Calculated properties

crystal  case  theory  bond length Ge-H [Å]
gaseous germane (GeH4)  Ge atom (bonded to 4 H), free molecule  r²SCAN+rVV10  1.52